r2SCAN run on zinc-blende GaSb (F-43m), Ge on Sb's site, charge -1 finished: distance from Ge to Ga (the 4 nearest Ga) = 2.46 Å, stretching force constant between Ge and Ga (the 4 nearest Ga) = 6.1 eV/Å²